Calculated properties

crystal, space group, system, method, remark, result, measured
rhombohedral AlNiPdBa, R3m, -, HSE, -, wavenumber of the lowest-lying optical phonon at the Brillouin zone centre (negative if imaginary) 54.09 cm-1, -
tetragonal AuNb, P4/nmm, -, HSE, -, wavenumber of the lowest-lying optical phonon at the Brillouin zone centre (negative if imaginary) 50.47 cm-1, -
orthorhombic SnGe2N4, Imma, -, HSE, -, calculated bandgap energy 2.03 eV, -
orthorhombic SbNbO4, Cmc2_1, +1.6% (001) biaxial strain, GGA-PBEsol, without LO-TO splitting, highest Γ-point phonon frequency 860 cm-1, -
RhPt3Zn4, P4/mmm, +3% shear strain between [100] and [001], HSE, -, DOS near EF (about ±0.2 eV) 0.135 states/eV per atom; strain energy 4.412 meV atom⁻¹; tangential stress 3.296 GPa, -
monoclinic GaZnCuSe3, Cm, -, r²SCAN, -, volume 22.2 Å^3/atom, -
cubic Sc2SrSe4, Fd-3m, -, PET-OMAD-S (machine-learned potential), -, elastic modulus C11 50.65 GPa; elastic modulus C12 54.96 GPa; elastic modulus C44 26.09 GPa, -
tetragonal MnLaSi3, I4mm, -, LAK, -, volume 17.7 Å^3/atom, -
Mg2LiAg, Fm-3m, on the lattice of Mg2PtAg, BEEF-vdW, -, DOS near EF (about ±0.2 eV) 0.332 states/eV per atom; mean Fermi velocity ⟨vF⟩ 10.38 10⁵ m/s, -
hexagonal calcium oxide, P6_3/mmc, "(0001) biaxial strain, ε∥ = +1.5%, ε⊥ = 0", r²SCAN, -, wavenumber of the lowest-lying optical phonon at the Brillouin zone centre (negative if imaginary) 173.8 cm-1; one-third of the trace of the high-frequency dielectric tensor 3.581; polarization-averaged long-wavelength refractive index 1.892; birefringence (ne − no) 0.020, "unstrained CaO (Fm-3m): electronic permittivity = 3.4 (from n squared); unstrained CaO (cubic, Fm-3m): refractive index = 1.838 (at 589 nm, 298 K)"
orthorhombic AlGa3P2As2, Fmm2, -, r²SCAN, -, cell length a 7.865 Å; cell parameter along the b axis 7.867 Å; lattice constant c 11.13 Å; crystal density 4.320 g/cm³; avg. NN distance rNN 2.395 Å, -
Ba2GaSbO6, Fm-3m, -, GGA-PBEsol, -, volume 13.0 Å^3/atom, -
tetragonal Al3Ru4Ti, I4/mmm, -, rVV10, -, volume 14.1 Å^3/atom, -
alpha-PbO2-type tin dioxide, -, "(001) biaxial strain, ε∥ = +2.4%, ε⊥ = 0", CHGNet 0.3.0 (machine-learned potential), -, "strain energy 11.55 meV atom⁻¹; average in-plane normal stress (+ tensile, − compressive) 5.957 GPa", -
trigonal SnGe3Si8, P3m1, -, HSE, -, calculated smallest valence-to-conduction band gap at the same k-point 0.985 eV, -
monoclinic Zr2N2O, C2/m, -, HISS, -, calculated bandgap energy 3.35 eV, -